amorphous indium-gallium oxide (3:1 In:Ga), In atom (bonded to 5 O; 3.54 Å from the defect) at an O vacancy (charge +2; the missing O was bonded to 4 In; nearest metals In at 2.3 Å, In at 2.3 Å, In at 2.5 Å, In at 3.0 Å and In at 3.2 Å) / LAK on r²SCAN geometries (remark: such values missed their lab check, which had only other elements; a learned potential made the glass; includes a lasting rearrangement of the glass) / ¹¹⁵In NMR quadrupolar coupling parameter C_Q: 164 MHz